{"compound": "clean (110)-oriented RuAl surface", "system": "surface Al atom (bonded to 6 Ru and 4 Al, and to Br of the adsorbate; 0.1 Å below the adsorbate-free surface's top heavy atom; one of 2 alike) beside reacted SiBr4 (split into BrSi (on Ru), 2 × Br (on Al and Ru) and Br (on Ru)), at a coverage of 1.00/nm²", "method": "r²SCAN+rVV10", "remark": "other products may be lower", "minimum Al–Ru bond length [Å]": 2.50, "distance from Al to its farthest bonded Ru neighbor [Å]": 2.61, "minimum bond distance r_min(Al–Al) [Å]": 2.89, "upper end of the Al–Al bond-length range [Å]": 2.97, "substrate–adsorbate bond distance d(Al–Br) [Å]": 2.71}